## thermal ALD of iridium on the Ir(111) surface by sequential pulsing of (methylcyclopentadienyl)(1,5-cyclooctadiene)iridium(I) and N2H4, doses: 10 Pa for 2 s then 100 Pa for 10 s, with 5 s purges, cod: 1,5-cyclooctadiene
a mean-field microkinetic model on rev-vdW-DF2 (worse than guessing on published processes) results
remark: this model missed its lab check; the model has no sink for the precursor's carbon, so any that stays limits growth; no growth of Ir, with solid C favoured; that may be false, as this functional puts deposition too far uphill
net growth per cycle (GPC) of Ir at 100 °C: 0.00 atoms/nm²
net growth per cycle (GPC) of Ir at 300 °C: 0.00 atoms/nm²

## Ta in Im-3m, cubic, pure shear stress on the (112) plane in the [11-1] direction
r2SCAN results
true stress in shear at 11.4% strain: 4.56 GPa
true stress in shear at 12.2% strain: 4.66 GPa
true stress in shear at 14% strain: 5.45 GPa
true stress in shear at 17.5% strain: 7.63 GPa
true stress in shear at 21% strain: 9.72 GPa
true stress in shear at 24.5% strain: 10.9 GPa

## gas-phase reaction e + CH2FCHF → CH2FCH⁺ + F + 2e with rearrangement of the fragment ion, parent molecule: 1,2-difluoroethyl radical
r2SCAN-D4//ωB97X-D3(BJ) results
remark: not checked against measurements
thermochemical reaction threshold ΔE(0 K): 12.18 eV

## amorphous InGaZnO4 (cooled at 3 K/ps)
r2SCAN results
remark: a learned potential made the glass
percentage of 4-coordinated Ga: 70 %
percentage of 5-coordinated Ga: 29 %
percentage of 6-coordinated Ga: 2 %

## α-quartz SiO2 in P3221, interstitial F next to interstitial H, charge 0, C1 symmetry, local vibrational mode: the 2nd highest of 3, a bend or wag of H across its bond to O, in a phonon gap
r2SCAN results
remark: less sure, as it changed much in a smaller cell
fraction of the mode's kinetic energy localized on the defect's H atom: 0.81
normalized kinetic energy distribution (KED) weight in the mode for a neighboring O atom 0.97 Å away from the defect's H: 0.05
kinetic energy fraction of the mode localized on a Si atom near the defect: 0.04
polar angle θ of the displacement relative to c (defect H): 45 degrees

## clean TiN(100), reaction Mo(NtBu)2(NMe2)2 → Mo(NtBu)2(NMe2)* + NMe2* (Mo(NtBu)2(NMe2)2 = bis(tert-butylimido)bis(dimethylamido)molybdenum) at a full inhibitor layer of butylphosphonic acid (bound by BuPO3H2 → PC4H10O3* + ½ H2; 5.6 per nm²), at a gas pressure of 10 Pa, in a 1.78 nm² simulation cell
transition-state theory on r2SCAN+rVV10 results
remark: not checked against measurements; a surface atom is drawn up, over an unknown barrier; from a constrained structure, not a true saddle; its electronic state is in doubt; the final products' energy is unknown; the inhibitors move aside, over an unknown barrier; with estimated vibrations
log10(r_net / s⁻¹) per site at 150 °C, competing reactions neglected: -108.4
log10(r_net / s⁻¹) per site at 250 °C, competing reactions neglected: -89.1
log10(r_net / s⁻¹) per site at 350 °C, competing reactions neglected: -75.9

## TiCp2Cl2 adsorbed on hydroxylated α-Al2O3(0001), with 15.3 bridging OH per nm², non-dissociative adsorption, θ = 0.73 nm⁻²
r2SCAN+rVV10 results
shortest hydrogen bond donated by surface O-H groups, H···Cl distance: 2.39 Å
largest change in Ti-C bond length on adsorption: -0.040 Å
largest change in Ti-Cl bond length on adsorption: 0.037 Å
largest Δd(C-C) on adsorption: 0.017 Å

## bare (110)-oriented tungsten surface, ordered monolayer of the carboxylic acid C9H18O2 (R-COOH → RCOO* + ½ H2, R = octyl), 4.04 molecules/nm², 2 per cell
rev-vdW-DF2 results
remark: not checked against measurements; a carboxylate has bent over, and binds through its carbon too
reaction energy per molecule relative to the uncoated surface and gas-phase molecules (negative = favorable): -2.72 eV
monolayer formation energy per unit area from the uncoated surface and the gas (negative if favourable): -11.0 eV/nm²

## NH adsorbed on Co(0001)
rev-vdW-DF2 results
closest N(ads)–Co(surf) contact: 1.85 Å
N–H bond distance in the adsorbate: 1.03 Å

## gas-phase dissociative ionization e⁻ + TiCl3(NMe2) → TiCl3⁺ + NMe2 + 2 e⁻
B2GP-PLYP-D3(BJ)//ωB97X-D3(BJ) results
remark: not checked against measurements
thermochemical reaction threshold ΔE(0 K): 12.15 eV

## Al3Sc in Pm-3m, cubic, Ni solute, chemical potentials bounded by the elemental phases or spontaneous vacancy formation, competing compounds not considered
r2SCAN results
remark: this method missed its lab check
Q (V_Al mechanism, equilibrium, Al-rich, from the most stable site): 2.82 eV
activation energy for Al-vacancy-mediated diffusion at equilibrium under Sc-rich conditions, referenced to the most stable site: 2.17 eV

## Pb substitutional at the S site of freestanding single-layer 2H-WS2
r2SCAN+rVV10 results
remark: such values missed their lab check
acceptor level (0/-) above Ev: 1.52 eV
acceptor level (0/-) below Ec: 0.46 eV
vacuum-aligned ε(0/-1): -4.44 eV
double acceptor level (-/2-) above Ev: 2.55 eV
double acceptor level (-/2-) below Ec: -0.58 eV
vacuum-aligned ε(-1/-2): -3.40 eV

## isolated molybdenum adatom on an unsupported 2H-MoTe2 monolayer
r2SCAN+rVV10 results
remark: the same atoms are lower as another defect; not checked against measurements
formation energy for charge state q = 0, with μ_Mo from body-centered cubic Mo: 4.94 eV
E^f(q = 0) at the Mo-rich limit: 4.94 eV
E^f(q = 0) at the Te-rich limit: 5.61 eV

## O vacancy with added N near the amorphous SiO2/amorphous InGaZnO4 interface (model 2), distance from interface 2 into the amorphous SiO2: 1.8 Å
TASK results
remark: one site in one model; shallow levels aren't counted
stable defect charge at EF − EV = 0, with EV that of a-InGaZnO4: 2 e
stable charge q with the Fermi energy at the amorphous InGaZnO4 conduction-band edge: -1 e

## β-Si3N4(0001) slab capped with 6.0 NH2/nm² and 6.0 NH/nm², etch step (*N)2(*NH)SiBr + HF(g) → (*N)2(*NH)SiF + HBr(g) (HF replacing Br), simulation box with 1.50 nm² in-plane area
r2SCAN+rVV10 results
Si-F distance at the transition state (a bond that the reaction forms): 2.73 Å
Br-H distance at the transition state (a bond that the reaction forms): 1.97 Å
fluorine–hydrogen separation in the transition state for the bond that breaks: 0.98 Å
silicon–bromine separation in the transition state for the bond that breaks: 3.88 Å

## reaction 31 Ni(CH2CHCH2)Cp(g) + 12 SiCl4(g) + 55 H2(g) → Ni31Si12(s) + 31 CpH(g) + 31 CH3CHCH2(g) + 48 HCl(g)
ωB97M(2) with measured sublimation enthalpies and rev-vdW-DF2's formation energy of the solid results
remark: the same calculation in ωB97M-V missed its lab check
ΔrH(298 K): 27.95 eV

## β-Ga2O3 in C2/m, Al on Ga's site next to interstitial O, charge -1, spin 1/2, on the Ga site with 6 O at a mean 2.00 Å, about C1 symmetry, nucleus: O with 3 Ga at 1.87 to 1.93 Å and 1 O at 2.13 Å, 2.13 Å from the atom with the most spin
r2SCAN on HSE06 geometries results
remark: this charge is never the stable one; in a test radical the isotropic part was over 25% off the all-electron value
isotropic ¹⁷O HFCC: -55.2 MHz
¹⁷O anisotropic hfi parameter (A∥ − a)/2: -31.5 MHz

## rutile-structured SnO2(110) after surface fluorination to 9.3 F/nm², ligand transfer F* + SiCl4 → Cl* + SiFCl3, which hands Cl to a top Sn atom (originally bonded to 5 O and 1 F), periodic surface cell, 1.29 nm² in area
RPBE//r2SCAN+rVV10 results
remark: r2SCAN+rVV10 missed its lab check on barriers; sensitive to the slab's thickness
activation barrier relative to the adsorbed state: 1.68 eV
ETS relative to the separated reactants: 1.97 eV
backward barrier from the adsorbed product state: 2.26 eV
highest overall barrier between any state and a later state, with the desorption step counted: 1.97 eV

## amorphous WO3, OH coverage 4.1 nm⁻² (native WOx model), reaction MoO2Br2 → MoO2Br* + Br*, 1.46 nm² of surface per supercell
r2SCAN+rVV10 results
remark: a structure isn't fully relaxed; one patch of a glass that a learned potential made; the saddle may be that of another motion
Mo–O separation at the saddle point for the bond that forms: 1.87 Å
Br–W separation at the saddle point for the bond that forms: 2.53 Å
Mo–Br separation at the saddle point for the bond that breaks: 3.50 Å
lower limit of the transition-state imaginary frequency: 21 cm^-1

## otherwise H-terminated Si(110), band of the antisymmetric stretch of H bonded to two Si (one mode per cell) at the reacting site after the step SiH3* → SiH* + H2(g) (at two bonded surface atoms (Ge-SiH3 and Ge-H)), computational cell 1.3 nm² in area
r2SCAN+rVV10 results
remark: the product may have lower forms
harmonic wavenumber: 1607 cm^-1
vibrational wavenumber in the harmonic approximation with hydrogen exchanged for deuterium: 1137 cm^-1

## amorphous In-Zn oxide (In:Zn = 1:5), O atom (of those within 4 Å) whose 1s level changes most at an O vacancy (charge +2)
r2SCAN results
remark: such values missed their lab check; a learned potential made the glass; some sites include a lasting rearrangement of the glass
mean absolute nuclear quadrupole coupling constant C_Q of oxygen-17 across 8 sites: 2.43 MHz
lowest absolute value of C_Q(¹⁷O) across 8 sites: 1.51 MHz
upper end of the range of ¹⁷O C_Q magnitudes across 8 sites: 3.49 MHz
SD (1σ) of abs(C_Q) for ¹⁷O over 8 sites: 0.69 MHz
¹⁷O C_Q magnitude (mean of the 3 sites with 1 In and 3 Zn neighbors): 3.04 MHz
size of the quadrupole coupling C_Q of ¹⁷O (mean over the 4 sites where it's bonded to 4 Zn): 1.90 MHz

## ZrO2 (T phase, P42/nmc symmetry), polar-phase (111) in-plane lattice, ε∥ = 0%, this phase in its lowest-energy epitaxial orientation
PBEsol results
remark: the same calculation in r2SCAN+rVV10 missed its lab check
relative energy (polar Pca2_1 film = 0): 27.1 meV per formula unit

## gas-phase reaction CrOF2⁻ → CrOF⁻ + F
ωB97M-V//ωB97X-D3(BJ) results
remark: not checked against measurements
dissociation energy at 0 K: 5.74 eV

## RuO2 adsorbed on Ru(0001) precovered with 5.9 I per nm², 1.02 nm² cell
RPBE//rev-vdW-DF2 results
remark: the same calculation in rev-vdW-DF2 missed its lab check on clean surfaces
energy of adsorption (negative = exothermic): -2.39 eV
shift in adsorption energy vs. the clean surface (positive if weaker): 1.15 eV